Calculated properties

monoclinic (P21/c) ZrO2 with Y on 3.12% of the cation sites, Ga on 3.12% of the cation sites and compensating vacancies on 1.56% of the O sites, stress-free, one quasi-random Zr30YGaO63 cell / r²SCAN (remark: not checked against measurements) / shortest lattice parameter of the pseudocubic cell: 5.164 Å / middle pseudocubic lattice parameter: 5.215 Å / largest of the three pseudocubic cell lengths: 5.343 Å
unimolecular gas-phase decomposition of Co(CO)(NO)(PH3) to Co(CO)(NO) + PH3 / CCSD(T)//ωB97X-D3(BJ) (remark: not checked against measurements; some of this molecule's thresholds have a large triples correction) / ΔE_diss(0 K): 1.40 eV
attack of HF(aq) that breaks the Si–N bond of Si(NH2)2(OH)-N(SiH3)2 (a cluster representing silicon nitride), 3 further explicit waters, etchant at 1 mol/L, associative path / ωB97M-V/C-PCM//B3LYP-D4 (remark: this method missed its lab check; probably overstates the barrier, as another protonated group would leave first; another path, with a much lower barrier, may be taken instead; ωB97M-V's Si-N barriers are far below those from measured etch rates) / ΔG‡(25 °C, largest rise from reactants or any earlier minimum): 74.7 kJ mol⁻¹ / log10 of the pseudo-first-order Eyring rate constant per bond in s⁻¹ at 25 °C and 1 mol/L etchant: -0.3
SiHOC(CH3)(CHC(CH3)(O)) adsorbed on Ni/Si-terminated NiSi(010) (axes b < a < c) / rev-vdW-DF2 / net adsorbate charge (Bader partitioning of the electron density): -1.64 e / ΔWF on adsorption, 1.16 nm² per adsorbate: -0.73 eV / harmonic ν_max of the adsorbate: 3041 1/cm
the gas-phase protolysis ScBr3 + CH3OH → Sc(CH3O)Br2 + HBr / PBE0-D3(BJ)//ωB97X-D3(BJ) (remark: the same calculation in ωB97M-V missed its lab check on transition metals' reaction enthalpies) / ΔHr(T = 298 K): 12.0 kJ mol⁻¹
gas-phase dissociative electron attachment e⁻ + SiH3(SMe) → SiH3⁻ + SMe / CCSD(T)//ωB97X-D3(BJ) (remark: not checked against measurements) / thermochemical threshold at 0 K: 2.18 eV
Ga2O3 in the amorphous phase, Ga atom (bonded to 5 O; 2.77 Å from the defect) at interstitial H (charge -1; as a hydroxyl; nearest metals Ga at 2.4 Å, Ga at 2.6 Å, Ga at 2.7 Å, Ga at 2.8 Å and Ga at 2.9 Å) / r²SCAN (remark: such values missed their lab check; a learned potential made the glass; metals trap two of the electrons, and in HSE06 such forms are almost never as stable as charge +1; includes a lasting rearrangement of the glass) / nuclear quadrupole coupling constant C_Q of ⁷¹Ga: 13.0 MHz / η (EFG): 0.52
grain boundary diffusion of As along the Σ5 (310)[001] symmetric tilt grain boundary in fcc Cu / RPBE (remark: the same calculation in r2SCAN missed its lab check) / segregation energy from the Cu lattice interior, most stable bulk site as reference (negative = stable segregation): -0.52 eV
Si(OEt)4 adsorbed on amorphous SiO2 with 4.1 Si-CH3 per nm², coverage 0.69 per nm², intact / r2SCAN+rVV10 (remark: one small patch, and a learned potential made the glass) / slab deformation energy: 0.05 eV / E(adsorbate in adsorbed geometry) − E(relaxed free adsorbate): 0.03 eV / interaction energy (E_int) of the distorted fragments, adsorbate and surface: -0.85 eV / change in nonlocal dispersion energy on adsorption: -0.58 eV
gas-phase reaction WHBr3 → WBr2 + HBr / ωB97M-V//PBE0-D3(BJ) (remark: not checked against measurements; a ground state's spin is unsure) / 298 K reaction enthalpy: 271.9 kJ mol⁻¹ / reaction free energy at 298 K and 1 bar: 227 kJ mol⁻¹ / reaction free energy at 500 K and 1 bar: 196 kJ mol⁻¹ / reaction free energy at 700 K and 1 bar: 165 kJ mol⁻¹
gas-phase reaction SnMe2(OMe)2 → SnMe(OMe)2 + Me / PBE0-D3(BJ) / bond dissociation enthalpy, ΔH_298: 274.0 kJ mol⁻¹ / reaction entropy ΔSr (298 K, 1 bar): 163 J/(mol K)
amorphous TiO2 with 4.1 OH per 100 Å² of surface, reaction O-H* + HfCp(OMe)3 → O-Hf(C5H5)(OMe)2* + MeOH (HfCp(OMe)3 = (cyclopentadienyl)trimethoxohafnium), 1.46 nm² cell, gas at 10 Pa / transition-state theory on rev-vdW-DF2//r2SCAN+rVV10 (remark: this method missed its lab check on sticking probabilities; one patch of a glass that a learned potential made; with estimated vibrations) / log10(r_net / s⁻¹) per site at 150 °C, competing reactions neglected: 4.1 / log10(r_net / s⁻¹) per site at 250 °C, competing reactions neglected: 4.1 / log10(r_net / s⁻¹) per site at 350 °C, competing reactions neglected: 3.9 / log10(r_net / s⁻¹) per site at 450 °C, competing reactions neglected: 3.1
gaseous Ru(CO)4(SMe2), name: tetracarbonyl(dimethyl sulfide)ruthenium / B2GP-PLYP-D3(BJ)//ωB97X-D3(BJ) (remark: not checked against measurements) / vertical ionization potential: 7.99 eV / adiabatic ionisation potential (AIP): 7.07 eV / adiabatic electron affinity (anion is a weakly bound complex of fragments): 0.99 eV / E(neutral) − E(anion) at the optimised anion geometry (weakly bound fragments): 3.20 eV
Mo interstitial in a-HfSiO4, charge +3, Fermi level at mid-gap, mean over cells' lowest sites / PBEsol on r2SCAN geometries (remark: not checked against measurements; a learned potential made the glass) / solution energy relative to bulk Mo: 2.84 eV / E_sol (ref. free Mo atom): -4.27 eV
cubic-derived (Fm-3m) HfO2 (110) film with 5 layers of metal ions and vacuum on both sides, bare, held to its symmetry / r2SCAN+rVV10 (remark: not checked against measurements; keeps its phase only while its symmetry is held) / ⟨M–O⟩ bond length of 3-coordinated surface O atoms: 2.15 Å / average Bader charge of 3-fold coordinated surface O: -1.32 e
aqueous-phase conversion of [Fe(H2O)6]³⁺ to [Fe(C6H4NO2)(H2O)4]²⁺ by uptake of C6H4NO2⁻ and loss of 2 H2O, ligand, in any protonation state: picolinate / PBE0-D3(BJ)/SMD//B3LYP-D4 with 12 explicit outer waters (remark: the same calculation in ωB97M-V/SMD missed its lab check; the method's mean absolute error on like measurements is 2.2 log units) / log10 of the stability constant at 25 °C: 11.2
Al (space group Fm-3m, #225), isolated 1.15 nm thick (111) slab, 5 atomic layers, with 7.3 N atoms/nm² adsorbed in an ordered layer on the top face / r²SCAN / optimized spacing between layers 1 and 2, counted from the top surface: 2.403 Å / optimized spacing between layers 2 and 3, counted from the top surface: 2.341 Å / optimized spacing between layers 3 and 4, counted from the top surface: 2.286 Å
alpha-Al2O3, copper interstitial (Cu_i), charge +2, spin 1/2, about Ci symmetry, nucleus: O with 4 Al at 1.89 to 2.08 Å and 1 Cu at 2.06 Å, 2.06 Å from the atom with the most spin, mean of 2 alike / r2SCAN on HSE06 geometries / oxygen-17 quadrupole coupling constant (QCC): 1.96 MHz / spin-up minus spin-down electron count in the atom's Voronoi cell: -0.005 electrons
cubic O3Y2, fluorine-vacancy pair (F_O–V_Y), charge -2, on the Y site with 6 O at 2.28 Å, atom: O with 3 Y at 2.13 to 2.24 Å, 2.6 Å from the defect / PBEsol ΔSCF on r2SCAN geometries (remark: such values missed their lab check) / O 1s BE shift vs. pristine crystal: -1.23 eV
gas-phase dissociation 4-ClC6H4NH2 → C6H6N (SMILES Nc1cc[c]cc1) + Cl, parent molecule: 4-chloroaniline / r2SCAN-D4//ωB97X-D3(BJ) (remark: not checked against measurements) / ΔE_diss(0 K): 4.06 eV
gas-phase reaction Al(iPr)Cl2 → AlCl2 + iPr / r2SCAN-D4//PBE0-D3(BJ) (remark: not checked against measurements) / bond dissociation enthalpy, ΔH_298: 273.1 kJ mol⁻¹
an isolated pair of neutral Mn and Ta atoms, lowest electronic state found, relative to the separate atoms / scalar-relativistic PBE0 (remark: not checked against measurements; lacks spin-orbit coupling, which matters here) / E_int at R = 1.6 Å: 2.040 eV / E_int at R = 1.8 Å: -0.368 eV / E_int at R = 2 Å: -1.047 eV
gas-phase reaction Mo(O)HCl2 → MoOCl + HCl / ωB97M-V//PBE0-D3(BJ) (remark: not checked against measurements; the saddle lies below the separated products; unsure, as CCSD(T) disagrees; the products need a change of spin) / one-step activation enthalpy at 298 K: 207.2 kJ mol⁻¹ / single-step Gibbs free energy barrier at 298 K and 1 bar: 203 kJ mol⁻¹ / single-step Gibbs free energy barrier at 500 K and 1 bar: 201 kJ mol⁻¹ / single-step Gibbs free energy barrier at 700 K and 1 bar: 200 kJ mol⁻¹
an isolated pair of neutral Ag and Pb atoms, lowest electronic state found, head-on collision, by centre-of-mass energy / scalar-relativistic PBE0 (remark: not checked against measurements; lacks spin-orbit coupling, which matters here) / closest-approach distance at 1 eV: 2.100 Å / closest-approach distance at 3 eV: 1.985 Å / closest-approach distance at 10 eV: 1.784 Å / closest-approach distance at 30 eV: 1.552 Å / closest-approach distance at 100 eV: 1.278 Å
CHNH2* → CHNH* + H* on Mo(321) / rev-vdW-DF2 (remark: not checked against measurements) / ΔrE for separately adsorbed species: -1.09 eV
zirconium silicide Zr2Si (space group I4/mcm, #140), Zr_Si–V_Si defect complex / r²SCAN (remark: not checked against measurements) / complex binding energy (> 0 is attractive) for Si vacancy and Zr on Si's site: 0.61 eV
face-centered cubic Co, substitutional sulfur (S_Co) / RPBE (remark: this method missed its lab check) / change in defect formation energy at -1.5% volumetric strain under hydrostatic deformation: 18 meV / change in defect formation energy at +1.5% volumetric strain under hydrostatic deformation: -20 meV / change in defect formation energy at -2% biaxial strain in the (111) plane: 11 meV / change in defect formation energy at +2% biaxial strain in the (111) plane: -65 meV / ΔEf at -1% strain under uniaxial stress along [100]: 0 meV / ΔEf at +1% strain under uniaxial stress along [100]: -6 meV
gas-phase dissociation BMe(OH2) → B(OH2) + CH3 / CCSD(T)//ωB97X-D3(BJ) (remark: not checked against measurements) / ΔE_diss(0 K): 3.91 eV
model of the native oxide film on cobalt, wurtzite CoO(0001) with bridging OH at a surface density of 5.7 nm⁻², reaction [C4H9S]* + Hf(NMe2)4 → NMe2* + [C4H9S]Hf(NMe2)3 (Hf(NMe2)4 = tetrakis(dimethylamido)hafnium) at a full inhibitor layer of butanethiol (bound by BuSH + OH* → C4H9S* + H2O; 5.7 per nm²), 1.40 nm² cell / r2SCAN+rVV10 (remark: not checked against measurements; from a constrained structure, not a true saddle) / apparent barrier (transition state vs. separated reactants): 7.07 eV / barrier height measured from the adsorbed state: 7.64 eV
tantalum nitride TaN (space group P-6m2, #187), bound B–vacancy pair, with the vacancy on the Ta site, / PBEsol on rescaled r2SCAN geometries (remark: not checked against measurements) / log₁₀(N_vac/N_host) for a trapped B fraction of 0.5 at T = 100 °C: -51.4 / log₁₀(N_vac/N_host) for a trapped B fraction of 0.5 at T = 400 °C: -29.0 / log₁₀(N_vac/N_host) for a trapped B fraction of 0.5 at T = 800 °C: -18.6
diamond cubic Si (space group Fd-3m, #227), antimony-vacancy pair (Sb_Si–V_Si), charge -2, spin 1/2, about D3d symmetry, nucleus: Si with 3 Si at 2.34 to 2.39 Å and 1 Sb at 2.82 Å, with the most spin, mean of 6 alike / PBEsol on HSE06 geometries (remark: probably depends on the cell's size; sensitive to the k-mesh; rough, as it's sensitive to the k-mesh; the isotropic part lacks core polarization) / ²⁹Si isotropic hyperfine coupling constant: -26.7 MHz / axial spin-dipolar term b of the ²⁹Si A-tensor (A∥ = a_iso + 2b): -4.73 MHz
wurtzite InN (space group P63mc), interstitial H / HSE06 / nearest-neighbor H-N distance (charge state +1): 1.03 Å